crystal & symmetry & case & functional & calculated band gap [eV] \\
\hline
tetragonal AlHf₄N₄ & I4/m, #87 & at 8 GPa & HSEsol+SOC & 0.0 \\